Computed values

| Crystal | Space group | System | Method | Remark | Energy of substitution [eV] |
|---|---|---|---|---|---|
| Au₄ZrSc₅ | P4/mmm, tetragonal | Ag_Au (site 2 of 2), site fraction 1/16 | DFT-PBEsol | - | 1.0 |
| Al₁₆Rh₇Ti₆ | Fm-3m, cubic | Cd_Al (9-fold site), site fraction 1/16 | DFT-PBEsol | - | 2.0 |
| GaV₂C MAX phase | - | Si_Ga, site fraction 1/8 | DFT (LDA) | doubtful: it includes the strain energy of another functional's geometry | -0.2 |
| VWS₂Se₂ | P1, triclinic | As_S (site 4 of 4), site fraction 1/8 | SevenNet-l3i5 (machine-learned potential) | doubtful: it includes the strain energy of another functional's geometry | 1.2 |